Crystal  Symmetry  Functional  Remark  Energy of mixing from ZnScGaSe3Te and ZnScGaS3Te in the P1 structure [meV/atom]
GaScZnSe2STe  P1  LAK  doubtful: it includes the strain energy of another functional's geometry  3.974